Calculated properties

We ran SevenNet-l3i5 (machine-learned potential) on a neutral Al-on-Cu antisite (next to 8 Cu) in beta1-Cu3Al (Fm-3m) (32-atom cell, Al-rich) and found that its E_form is -0.61 eV.
We ran DFT-PBEsol on a neutral missing germanium atom (site 2 of 15) in ordered Ge0.9375Si0.0625 (Pm, monoclinic) (32-atom simulation cell, Ge-rich chemical potentials) (remark: doubtful: it includes the strain energy of another functional's geometry) and found that its E_form is 2.39 eV.
When a neutral missing molybdenum atom (site 1 of 2) in delta-MoN (P6_3mc, hexagonal) (32-atom simulation cell, Mo-rich chemical potentials) is calculated with DFT-PBEsol, the E_form is 1.41 eV.
When a neutral missing silicon atom (next to 2 Co and 2 Ni) in NiCo3Si8 (Pmmm, orthorhombic) (relative to the pure elements, supercell of 24 atoms) is calculated with RPBE (remark: doubtful: it includes the strain energy of another functional's geometry), the E_form is 1.68 eV.